First-principles data

According to HSEsol, a sheet of P2Se3 (+2% uniaxial strain in its plane, at right angles to a shortest lattice vector, other dimensions held) has an electron affinity of 3.4 eV.

At the PBEsol level, an ultrathin sheet of MoSeTe shows an electron affinity of 3.7 eV.

According to rev-vdW-DF2, an ultrathin sheet of GeSe has an electron affinity of 3.5 eV.

According to HSE06, a sheet of Bi2ScSbSe2Te4 (+6% biaxial strain in its plane) (remark: doubtful) has an electron affinity of 5.0 eV.